* Cu2MgSiS4 (space group Pmn2_1): AMSET without the carriers' screening of phonons (r2SCAN's bands fitted to HSE06's, with spin-orbit coupling) polar optical phonon (POP) fraction of intrinsic hole scattering at 900 K 96 %, best-to-worst-axis S²σ ratio at 900 K from AMSET, at the hole concentration that maximises the best-axis S²σ 3.3, maximum p-type power factor along the best axis at 900 K from AMSET 15.3 μW/(cm K²), hole conductivity σ_p from AMSET (10¹⁹ holes/cm³, 900 K) 5 S/cm, μ_h (p = 10¹⁹ cm⁻³, 900 K, AMSET) 3 cm² V⁻¹ s⁻¹
* CaCdSeS (space group P3m1): AMSET without the carriers' screening of phonons (r2SCAN's bands fitted to HSE06's, with spin-orbit coupling) polar optical phonon (POP) fraction of intrinsic hole scattering at 900 K 85 %, best-to-worst-axis S²σ ratio at 900 K from AMSET, at the hole concentration that maximises the best-axis S²σ 3.7, maximum p-type power factor along the best axis at 900 K from AMSET 11.4 μW/(cm K²), hole conductivity σ_p from AMSET (10¹⁹ holes/cm³, 900 K) 4 S/cm, μ_h (p = 10¹⁹ cm⁻³, 900 K, AMSET) 3 cm² V⁻¹ s⁻¹
* Ag2InAlSe4 (space group I-4): AMSET without the carriers' screening of phonons (r2SCAN's bands fitted to HSE06's, with spin-orbit coupling) polar optical phonon (POP) fraction of intrinsic hole scattering at 900 K 89 %, best-to-worst-axis S²σ ratio at 900 K from AMSET, at the hole concentration that maximises the best-axis S²σ 1.0, maximum p-type power factor along the best axis at 900 K from AMSET 9.4 μW/(cm K²), hole conductivity σ_p from AMSET (10¹⁹ holes/cm³, 900 K) 5 S/cm, μ_h (p = 10¹⁹ cm⁻³, 900 K, AMSET) 3 cm² V⁻¹ s⁻¹
* In4Sb2S9 (space group P-3c1): AMSET without the carriers' screening of phonons (r2SCAN's bands fitted to HSE06's, with spin-orbit coupling) polar optical phonon (POP) fraction of intrinsic hole scattering at 900 K 93 %, best-to-worst-axis S²σ ratio at 900 K from AMSET, at the hole concentration that maximises the best-axis S²σ 4.3, maximum p-type power factor along the best axis at 900 K from AMSET 11.9 μW/(cm K²), hole conductivity σ_p from AMSET (10¹⁹ holes/cm³, 900 K) 4 S/cm, μ_h (p = 10¹⁹ cm⁻³, 900 K, AMSET) 2 cm² V⁻¹ s⁻¹
* TiGe2O6 (space group C2/c): AMSET without the carriers' screening of phonons (r2SCAN's bands fitted to HSE06's, with spin-orbit coupling) polar optical phonon (POP) fraction of intrinsic hole scattering at 900 K 99 %, best-to-worst-axis S²σ ratio at 900 K from AMSET, at the hole concentration that maximises the best-axis S²σ 1.9, maximum p-type power factor along the best axis at 900 K from AMSET 2.3 μW/(cm K²), hole conductivity σ_p from AMSET (10¹⁹ holes/cm³, 900 K) 0.00 S/cm, μ_h (p = 10¹⁹ cm⁻³, 900 K, AMSET) 0.0 cm² V⁻¹ s⁻¹
* Y2Se3 (space group Fddd): AMSET without the carriers' screening of phonons (r2SCAN's bands fitted to HSE06's, with spin-orbit coupling) polar optical phonon (POP) fraction of intrinsic hole scattering at 900 K 99 %, best-to-worst-axis S²σ ratio at 900 K from AMSET, at the hole concentration that maximises the best-axis S²σ 1.5, maximum p-type power factor along the best axis at 900 K from AMSET 5.2 μW/(cm K²), hole conductivity σ_p from AMSET (10¹⁹ holes/cm³, 900 K) 8 S/cm, μ_h (p = 10¹⁹ cm⁻³, 900 K, AMSET) 5 cm² V⁻¹ s⁻¹
* Na4ZnP2 (space group R-3m): AMSET without the carriers' screening of phonons (r2SCAN's bands fitted to HSE06's, with spin-orbit coupling) polar optical phonon (POP) fraction of intrinsic hole scattering at 900 K 94 %, best-to-worst-axis S²σ ratio at 900 K from AMSET, at the hole concentration that maximises the best-axis S²σ 2.4, maximum p-type power factor along the best axis at 900 K from AMSET 10.3 μW/(cm K²), hole conductivity σ_p from AMSET (10¹⁹ holes/cm³, 900 K) 2 S/cm, μ_h (p = 10¹⁹ cm⁻³, 900 K, AMSET) 2 cm² V⁻¹ s⁻¹
* Mg3HgTe4 (space group P-43m): AMSET without the carriers' screening of phonons (r2SCAN's bands fitted to HSE06's, with spin-orbit coupling) polar optical phonon (POP) fraction of intrinsic hole scattering at 900 K 93 %, best-to-worst-axis S²σ ratio at 900 K from AMSET, at the hole concentration that maximises the best-axis S²σ 1.0, maximum p-type power factor along the best axis at 900 K from AMSET 9.2 μW/(cm K²), hole conductivity σ_p from AMSET (10¹⁹ holes/cm³, 900 K) 8 S/cm, μ_h (p = 10¹⁹ cm⁻³, 900 K, AMSET) 5 cm² V⁻¹ s⁻¹
* α-Al4SiC4: AMSET without the carriers' screening of phonons (r2SCAN's bands fitted to HSE06's, with spin-orbit coupling) polar optical phonon (POP) fraction of intrinsic hole scattering at 900 K 87 %, best-to-worst-axis S²σ ratio at 900 K from AMSET, at the hole concentration that maximises the best-axis S²σ 9.4, maximum p-type power factor along the best axis at 900 K from AMSET 17.4 μW/(cm K²), hole conductivity σ_p from AMSET (10¹⁹ holes/cm³, 900 K) 5 S/cm, μ_h (p = 10¹⁹ cm⁻³, 900 K, AMSET) 3 cm² V⁻¹ s⁻¹
* MgZrO3 (space group R-3), temperature: 900, bands: hse06, carriers: holes, doping: 19: AMSET without the carriers' screening of phonons (r2SCAN's bands fitted to HSE06's, with spin-orbit coupling) polar optical phonon (POP) fraction of intrinsic hole scattering at 900 K 86 %, Fröhlich scattering rate for holes in the pristine material at 900 K 627.8 per ps, S (AMSET, p = 10¹⁹ cm⁻³, T = 900 K) 678 μV K⁻¹
* Sr2SbBr (space group R-3m): AMSET without the carriers' screening of phonons (r2SCAN's bands fitted to HSE06's, with spin-orbit coupling) polar optical phonon (POP) fraction of intrinsic hole scattering at 900 K 96 %, best-to-worst-axis S²σ ratio at 900 K from AMSET, at the hole concentration that maximises the best-axis S²σ 113.2, maximum p-type power factor along the best axis at 900 K from AMSET 3.7 μW/(cm K²), hole conductivity σ_p from AMSET (10¹⁹ holes/cm³, 900 K) 2 S/cm, μ_h (p = 10¹⁹ cm⁻³, 900 K, AMSET) 1 cm² V⁻¹ s⁻¹
* SnGeO3 (space group R-3): AMSET without the carriers' screening of phonons (r2SCAN's bands fitted to HSE06's, with spin-orbit coupling) polar optical phonon (POP) fraction of intrinsic hole scattering at 900 K 94 %, best-to-worst-axis S²σ ratio at 900 K from AMSET, at the hole concentration that maximises the best-axis S²σ 1.1, maximum p-type power factor along the best axis at 900 K from AMSET 3.0 μW/(cm K²), hole conductivity σ_p from AMSET (10¹⁹ holes/cm³, 900 K) 14 S/cm, μ_h (p = 10¹⁹ cm⁻³, 900 K, AMSET) 9 cm² V⁻¹ s⁻¹
* FeB2 (space group Pnma): AMSET without the carriers' screening of phonons (r2SCAN's bands fitted to HSE06's, with spin-orbit coupling) polar optical phonon (POP) fraction of intrinsic hole scattering at 900 K 95 %, best-to-worst-axis S²σ ratio at 900 K from AMSET, at the hole concentration that maximises the best-axis S²σ 1.9, maximum p-type power factor along the best axis at 900 K from AMSET 117.5 μW/(cm K²), hole conductivity σ_p from AMSET (10¹⁹ holes/cm³, 900 K) 17 S/cm, μ_h (p = 10¹⁹ cm⁻³, 900 K, AMSET) 11 cm² V⁻¹ s⁻¹
* Zn2TeS (space group Cm): AMSET without the carriers' screening of phonons (r2SCAN's bands fitted to HSE06's, with spin-orbit coupling) polar optical phonon (POP) fraction of intrinsic hole scattering at 900 K 88 %, best-to-worst-axis S²σ ratio at 900 K from AMSET, at the hole concentration that maximises the best-axis S²σ 23.2, maximum p-type power factor along the best axis at 900 K from AMSET 33.1 μW/(cm K²), hole conductivity σ_p from AMSET (10¹⁹ holes/cm³, 900 K) 16 S/cm, μ_h (p = 10¹⁹ cm⁻³, 900 K, AMSET) 10 cm² V⁻¹ s⁻¹
* Mg2CdZn2Te5 (space group I-4m2): AMSET without the carriers' screening of phonons (r2SCAN's bands fitted to HSE06's, with spin-orbit coupling) polar optical phonon (POP) fraction of intrinsic hole scattering at 900 K 93 %, best-to-worst-axis S²σ ratio at 900 K from AMSET, at the hole concentration that maximises the best-axis S²σ 6.0, maximum p-type power factor along the best axis at 900 K from AMSET 11.8 μW/(cm K²), hole conductivity σ_p from AMSET (10¹⁹ holes/cm³, 900 K) 11 S/cm, μ_h (p = 10¹⁹ cm⁻³, 900 K, AMSET) 7 cm² V⁻¹ s⁻¹
* Ag2ZnIn2S5 (space group Cm): AMSET without the carriers' screening of phonons (r2SCAN's bands fitted to HSE06's, with spin-orbit coupling) polar optical phonon (POP) fraction of intrinsic hole scattering at 900 K 90 %, best-to-worst-axis S²σ ratio at 900 K from AMSET, at the hole concentration that maximises the best-axis S²σ 36.8, maximum p-type power factor along the best axis at 900 K from AMSET 11.1 μW/(cm K²), hole conductivity σ_p from AMSET (10¹⁹ holes/cm³, 900 K) 7 S/cm, μ_h (p = 10¹⁹ cm⁻³, 900 K, AMSET) 4 cm² V⁻¹ s⁻¹
* cristobalite-like GeSe2 (space group I-42d): AMSET without the carriers' screening of phonons (r2SCAN's bands fitted to HSE06's, with spin-orbit coupling) polar optical phonon (POP) fraction of intrinsic hole scattering at 900 K 89 %, best-to-worst-axis S²σ ratio at 900 K from AMSET, at the hole concentration that maximises the best-axis S²σ 1.3, maximum p-type power factor along the best axis at 900 K from AMSET 8.8 μW/(cm K²), hole conductivity σ_p from AMSET (10¹⁹ holes/cm³, 900 K) 6 S/cm, μ_h (p = 10¹⁹ cm⁻³, 900 K, AMSET) 4 cm² V⁻¹ s⁻¹
* Al4C2SeS (space group I-4): AMSET without the carriers' screening of phonons (r2SCAN's bands fitted to HSE06's, with spin-orbit coupling) polar optical phonon (POP) fraction of intrinsic hole scattering at 900 K 91 %, best-to-worst-axis S²σ ratio at 900 K from AMSET, at the hole concentration that maximises the best-axis S²σ 1.0, maximum p-type power factor along the best axis at 900 K from AMSET 27.3 μW/(cm K²), hole conductivity σ_p from AMSET (10¹⁹ holes/cm³, 900 K) 10 S/cm, μ_h (p = 10¹⁹ cm⁻³, 900 K, AMSET) 6 cm² V⁻¹ s⁻¹
* PbZrO3 (space group R-3): AMSET without the carriers' screening of phonons (r2SCAN's bands fitted to HSE06's, with spin-orbit coupling) polar optical phonon (POP) fraction of intrinsic hole scattering at 900 K 98 %, best-to-worst-axis S²σ ratio at 900 K from AMSET, at the hole concentration that maximises the best-axis S²σ 11.5, maximum p-type power factor along the best axis at 900 K from AMSET 3.9 μW/(cm K²), hole conductivity σ_p from AMSET (10¹⁹ holes/cm³, 900 K) 5 S/cm, μ_h (p = 10¹⁹ cm⁻³, 900 K, AMSET) 3 cm² V⁻¹ s⁻¹
* Ca2CdSb2 (space group Pnma): AMSET without the carriers' screening of phonons (r2SCAN's bands fitted to HSE06's, with spin-orbit coupling) polar optical phonon (POP) fraction of intrinsic hole scattering at 900 K 98 %, best-to-worst-axis S²σ ratio at 900 K from AMSET, at the hole concentration that maximises the best-axis S²σ 2.7, maximum p-type power factor along the best axis at 900 K from AMSET 8.5 μW/(cm K²), hole conductivity σ_p from AMSET (10¹⁹ holes/cm³, 900 K) 38 S/cm, μ_h (p = 10¹⁹ cm⁻³, 900 K, AMSET) 22 cm² V⁻¹ s⁻¹
* Mg2TaN3 (space group Cmc2_1): AMSET without the carriers' screening of phonons (r2SCAN's bands fitted to HSE06's, with spin-orbit coupling) polar optical phonon (POP) fraction of intrinsic hole scattering at 900 K 71 %, best-to-worst-axis S²σ ratio at 900 K from AMSET, at the hole concentration that maximises the best-axis S²σ 3.4, maximum p-type power factor along the best axis at 900 K from AMSET 12.7 μW/(cm K²), hole conductivity σ_p from AMSET (10¹⁹ holes/cm³, 900 K) 2 S/cm, μ_h (p = 10¹⁹ cm⁻³, 900 K, AMSET) 1 cm² V⁻¹ s⁻¹
* Ba4TiO6 (space group R-3c): AMSET without the carriers' screening of phonons (r2SCAN's bands fitted to HSE06's, with spin-orbit coupling) polar optical phonon (POP) fraction of intrinsic hole scattering at 900 K 99 %, best-to-worst-axis S²σ ratio at 900 K from AMSET, at the hole concentration that maximises the best-axis S²σ 2.4, maximum p-type power factor along the best axis at 900 K from AMSET 1.6 μW/(cm K²), hole conductivity σ_p from AMSET (10¹⁹ holes/cm³, 900 K) 1 S/cm, μ_h (p = 10¹⁹ cm⁻³, 900 K, AMSET) 0.0 cm² V⁻¹ s⁻¹
* Ga2TeSe2 (space group I4_1md): AMSET without the carriers' screening of phonons (r2SCAN's bands fitted to HSE06's, with spin-orbit coupling) polar optical phonon (POP) fraction of intrinsic hole scattering at 900 K 97 %, best-to-worst-axis S²σ ratio at 900 K from AMSET, at the hole concentration that maximises the best-axis S²σ 1.2, maximum p-type power factor along the best axis at 900 K from AMSET 3.8 μW/(cm K²), hole conductivity σ_p from AMSET (10¹⁹ holes/cm³, 900 K) 6 S/cm, μ_h (p = 10¹⁹ cm⁻³, 900 K, AMSET) 4 cm² V⁻¹ s⁻¹
* Sc2GeI2 (space group R-3m), temperature: 900, bands: hse06, carriers: holes, doping: 19: AMSET without the carriers' screening of phonons (r2SCAN's bands fitted to HSE06's, without spin-orbit coupling) polar optical phonon (POP) fraction of intrinsic hole scattering at 900 K 87 %, Fröhlich scattering rate for holes in the pristine material at 900 K 175.3 per ps, hole conductivity σ_p from AMSET (10¹⁹ holes/cm³, 900 K) 90 S/cm, S (AMSET, p = 10¹⁹ cm⁻³, T = 900 K) -53 μV K⁻¹